Simulation summary

Experiment gives K (Im-3m) a plasma energy of 3.72 eV (bcc, optical). When K in Im-3m is calculated with PBEsol, the DOS within ~0.2 eV of EF is 0.739 states/eV per atom, the average Fermi velocity is 8.279 10⁵ m/s, the isotropically averaged Drude plasma energy is 4.234 eV and the mean ρ0 × λ over crystal directions is 21.73 10⁻¹⁶ Ω m².
We ran LDA on MoCrCN in P-6m2 (P = 2 GPa) and found that its DOS within ~0.2 eV of EF is 0.373 states/eV per atom.
We ran LDA on B2 RuAl and found that its DOS within ~0.2 eV of EF is 0.819 states/eV per atom and its average Fermi velocity is 5.426 10⁵ m/s.
When TiVHf2N4 in Cmmm is calculated with PBEsol, the DOS within ~0.2 eV of EF is 0.406 states/eV per atom, the electron spin polarization in an energy window around EF is -4.15 % and the maximum spin magnetic moment on a single atom is 1.141 μ_B.
We ran PBEsol on Ni6PtMn in Fm-3m (under biaxial strain of +1.2% in the (111) plane) and found that its DOS within ~0.2 eV of EF is 1.189 states/eV per atom, its electron spin polarization in an energy window around EF is -44.23 %, its maximum spin magnetic moment on a single atom is 3.470 μ_B, its strain energy is 4.380 meV per atom and its average in-plane stress (σxx + σyy)/2 (tensile > 0) is 5.181 GPa.
When PtNi5Si3 in Amm2 (+2.4% biaxial strain in the (001) plane) is calculated with PBE, the DOS within ~0.2 eV of EF is 0.261 states/eV per atom.
When Ru2BaSrO6 in P4/mmm is calculated with SCAN, the DOS within ~0.2 eV of EF is 0.995 states/eV per atom and the maximum spin magnetic moment on a single atom is 0.001 μ_B.
When In3SbSe3Te3 in Pm is calculated with PBE+D3(BJ), the DOS within ~0.2 eV of EF is 0.181 states/eV per atom.
We ran PBEsol on cubic FeCaO3 and found that its DOS within ~0.2 eV of EF is 0.225 states/eV per atom and its electron spin polarization in an energy window around EF is -33.71 %.
When NbTaN in P4/nmm (under uniaxial strain of +1.6% in the [110] direction, other dimensions fixed) is calculated with PBEsol, the DOS within ~0.2 eV of EF is 0.538 states/eV per atom, the strain energy is 4.593 meV per atom and the uniaxial normal stress (compression negative) is 7.201 GPa.
We ran r2SCAN on PdCo in P3m1 (spin polarization neglected) and found that its DOS within ~0.2 eV of EF is 2.613 states/eV per atom.
When MoMg2B6 in P6/mmm is calculated with PBE (remark: doubtful), the DOS within ~0.2 eV of EF is 0.257 states/eV per atom.